Computed values

Task: estimate the the study of doping limits (r2SCAN, against HSE06's band edges) result for zinc blende ZnS.
Answer: E_pin(p-type) − E_VBM -0.36 eV and n-type dopability limit below the conduction-band minimum (CBM) 0.12 eV

Task: estimate the r²SCAN result for the (0 1 0) surface of CuGaAlO₆P in Cc, monoclinic.
Answer: ionisation energy 5.57 eV

Q: What does r²SCAN give for TiNaKGeO₅ in P1, triclinic?
A: The elastic shear modulus is 11 GPa and the elastic modulus is 28 GPa.

Q: What does r2SCAN+rVV10 give for HgSe (mercury(II) selenide) in Pm, monoclinic?
A: The heat of formation is -0.17 eV/atom.
Experimentally, HgSe (F-43m) has a formation enthalpy of -10.4 kcal/mol (298 K).

Q: What does r2SCAN+rVV10 give for SnGe₂I₆ in Fdd2, orthorhombic?
A: The cell volume per atom is 37.7 Å^3/atom.

Task: estimate the the study of doping limits (r2SCAN, against HSE06's band edges) result for Al₄ZnP₂Se₄ in C222, orthorhombic.
Answer: E_pin(p-type) − E_VBM 1.10 eV, n-type dopability limit below the conduction-band minimum (CBM) 0.19 eV and lower of the n-type and p-type doping limits 0.19 eV

Task: estimate the r2SCAN+U result for Mo₇Al₈FeO₂₄ in Cm, monoclinic.
Answer: cell volume per atom 11.9 Å^3/atom

Task: estimate the PBE0 result for Ga₂CuLi₄SbS₈ in P4̄2m, tetragonal.
Answer: calculated band gap E_g 2.65 eV

Task: estimate the r²SCAN result for Al₁₀C₃N₆ in R3m, rhombohedral.
Answer: magnetic moment per atom 0.00 μB per atom

Q: What does r²SCAN give for Ba₇Ge₂S₆ in Imm2, orthorhombic?
A: The cell volume per atom is 33.3 Å^3/atom.

Q: What does r²SCAN give for the (2 1 1) surface of TiZr₂Si in P4₂/n, tetragonal?
A: The WF is 4.02 eV.

Q: What does r2SCAN+rVV10 give for TaTe₄ (tantalum tetratelluride) in P4/ncc, tetragonal?
A: The elastic shear modulus is 26 GPa and the elastic modulus is 64 GPa.

Task: estimate the r2SCAN+rVV10 result for BeZn₇Se₈ in F4̄3m, cubic.
Answer: theoretical density 5.24 g/cm3, ΔE vs. competing phases 13 meV per atom and E_coh per atom 3.15 eV/atom

Task: estimate the r²SCAN result for RbOH in Cmc21.
Answer: self-trapping energy for holes 1.12 eV and separation between the STH level and the top of the valence band 3.17 eV

Task: estimate the GGA-PBEsol result for NbTiAlO₆ in I4, tetragonal.
Answer: cell volume per atom 12.7 Å^3/atom

Task: estimate the r2SCAN+rVV10 result for BiPtSb in P2₁3, cubic.
Answer: magnetic moment per atom 0.00 μB per atom